Calculated properties

Hf incorporated on the Te sublattice in cubic Cs2TeI6 in Fm-3m, No. 225 (1/4 substitution) was studied in r2SCAN, where its substitutional energy equals -4.61 eV.
Pb substituting for Ni in 1T-NiTe2 in P-3m1 (1 in 9) was studied in PBE (remark: doubtful: it includes the strain energy of another functional's geometry), where its substitutional energy equals 1.81 eV.
A substitutional Zn impurity in fcc Ru (1/27 substitution) was studied in PBEsol, where its substitutional energy equals 0.03 eV.
C incorporated on the N sublattice in cubic GaN (1/16 substitution) was studied in TPSS (remark: doubtful: it includes the strain energy of another functional's geometry), where its substitutional energy equals 3.21 eV.
Within r2SCAN, As substituting for Ge (next to 4 Ge) in SiGe in R-3m (1 in 16) is found to have a substitutional energy of 0.55 eV.
Within PET-MAD-S 1.6 (machine-learned potential), Hf substituting for Nb in TaNbC2 in P-6m2 (1 in 8) is found to have a substitutional energy of -0.57 eV.
Bi incorporated on the Sn sublattice in monoclinic SnGe2O6 in C2/c, No. 15 (1/4 substitution) was studied in r²SCAN+D3(BJ) (remark: doubtful: it includes the strain energy of another functional's geometry), where its substitutional energy equals 2.86 eV.
Within r²SCAN+rVV10, Zn incorporated on the Ga sublattice (site 3 of 3) in rhombohedral Ga3Al4P7 in R3m, No. 160 (1/9 substitution) (remark: doubtful: it includes the strain energy of another functional's geometry) is found to have a substitutional energy of 1.22 eV.
Hg incorporated on the Ga sublattice in rhombohedral InGaZnO4 in R3m, No. 160 (1/4 substitution) was studied in PBEsol, where its substitutional energy equals 5.61 eV.
Pb incorporated on the In sublattice in monoclinic ordered Sc0.6In0.4N in C2/m, No. 12 (1/6 substitution) was studied in PBEsol, where its substitutional energy equals 2.46 eV.
Ta incorporated on the W sublattice (site 2 of 3) in monoclinic ordered W0.5Mo0.5Si2 in P2, No. 3 (1/6 substitution) was studied in PET-OMAD-S (machine-learned potential), where its substitutional energy equals -0.41 eV.
Cl incorporated on the Se sublattice in orthorhombic CdZn2S2Se in Imm2, No. 44 (1/5 substitution) was studied in revPBE+D3(BJ) (remark: doubtful: it includes the strain energy of another functional's geometry), where its substitutional energy equals 0.77 eV.
Within PBEsol, Bi incorporated on the Nb sublattice (next to 2 C and 4 N) in monoclinic Hf2Nb2CN3 in Pm, No. 6 (1/8 substitution) is found to have a substitutional energy of 6.61 eV.
Cd incorporated on the Na sublattice (site 1 of 2) in monoclinic ordered K0.2Na0.8Cl in C2/m, No. 12 (1/12 substitution) was studied in MACE-MPA-0+D3(BJ) (machine-learned potential), where its substitutional energy equals 2.98 eV.
Within rVV10, Sb incorporated on the Nb sublattice in hexagonal NbWS4 in P-6m2, No. 187 (1/4 substitution) is found to have a substitutional energy of 4.69 eV.
Within PBE, N incorporated on the O sublattice (site 2 of 10) in monoclinic MgGe2O5 in Pc, No. 7 (1/20 substitution) is found to have a substitutional energy of 4.51 eV.
Zn incorporated on the Ga sublattice (site 2 of 2) in monoclinic InGa2Al3P6 in Cm, No. 8 (1/6 substitution) was studied in PBE+D3(BJ) (remark: doubtful: it includes the strain energy of another functional's geometry), where its substitutional energy equals 0.95 eV.
Within r2SCAN, Bi incorporated on the Te sublattice in cubic RuTe2 (1/16 substitution) is found to have a substitutional energy of 1.38 eV.
As substituting for Si (site 5 of 7) in Ge3Si7 in Cm (1 in 21) was studied in PET-OMat-S (machine-learned potential), where its substitutional energy equals 0.37 eV.
Ge incorporated on the B sublattice in trigonal AlBN2 in P3m1, No. 156 (doped at 1 in 9, biaxially strained by -1% in the (0001) plane) was studied in PBE (remark: doubtful: it includes the strain energy of another functional's geometry), where its substitutional energy equals 3.81 eV.
Within LDA, F incorporated on the O sublattice (6-fold site) in hexagonal La2O3 (doped at 1 in 18, biaxially strained by +1% in the (0001) plane) (remark: doubtful: it includes the strain energy of another functional's geometry) is found to have a substitutional energy of 0.53 eV.
Within r²SCAN+D3(BJ), F incorporated on the O sublattice in cubic K2TaSbO6 in Fm-3m, No. 225 (1/24 substitution) is found to have a substitutional energy of 0.67 eV.
Mo incorporated on the Nb sublattice in monoclinic TaNbO5 in Pm, No. 6 (1/4 substitution) was studied in optB88-vdW (remark: doubtful: it includes the strain energy of another functional's geometry), where its substitutional energy equals 3.04 eV.
Within SevenNet-0+D3(BJ) (machine-learned potential), C incorporated on the N sublattice (site 3 of 6) in trigonal ordered Ga0.5Al0.5N in P3m1, No. 156 (1/24 substitution) is found to have a substitutional energy of 4.08 eV.
Sb incorporated on the Te sublattice in trigonal ordered SnS1.5Te0.5 in P3m1, No. 156 (1/4 substitution) was studied in AM05 (remark: doubtful: it includes the strain energy of another functional's geometry), where its substitutional energy equals 0.07 eV.
Within SCAN, Pd substituting for Li in LiOH in P4/nmm (under -1% of biaxial strain in the (001) plane, 1 in 8) (remark: doubtful: it includes the strain energy of another functional's geometry) is found to have a substitutional energy of 5.03 eV.
Within r2SCAN, Si incorporated on the In sublattice (site 3 of 3) in rhombohedral In3Ga3PAs5 in R3, No. 146 (1/12 substitution) (remark: doubtful: it includes the strain energy of another functional's geometry) is found to have a substitutional energy of 0.96 eV.
Within PET-MAD-S 1.6 (machine-learned potential), W incorporated on the Ti sublattice in CsCl-type TiRu (1/16 substitution) is found to have a substitutional energy of 1.86 eV.
Sn substituting for Mo (site 2 of 4) in Mo4STe7 in P3m1 (1 in 12) was studied in LDA (remark: doubtful: it includes the strain energy of another functional's geometry), where its substitutional energy equals 2.53 eV.
Within PBE, Se incorporated on the N sublattice in hexagonal HfTaN2 in P-6m2, No. 187 (1/18 substitution) (remark: doubtful: it includes the strain energy of another functional's geometry) is found to have a substitutional energy of 5.99 eV.
Within PET-MAD-S 1.6 (machine-learned potential), Pb substituting for Ag in Ta2AgAl5 in P4/mmm (1 in 4) is found to have a substitutional energy of 0.29 eV.
Within PBE, B incorporated on the N sublattice (next to 3 Mo and 3 Nb) in hexagonal Nb2MoN3 in P-6m2, No. 187 (1/12 substitution) (remark: doubtful: it includes the strain energy of another functional's geometry) is found to have a substitutional energy of 0.42 eV.